Calculated properties

TiN (titanium(III) nitride) [Fm-3m, cubic], Cu atom adsorption on the (100) surface, unreconstructed vicinal (501) surface, steps along [010], 10.5 Å terraces, one Cu per 8.4 Å of step, Cu at the step bonded to 1 step-edge N, 1 step-foot N, 1 subsurface Ti and 2 step-edge Ti / GGA-PBEsol (remark: converged only to about 0.04 eV) / change in the work function from the clean surface's 0.37 eV